Calculated properties

crystal  symmetry  theory  calculated bandgap energy [eV]
orthorhombic W3GeO8  Immm  LDA  0.00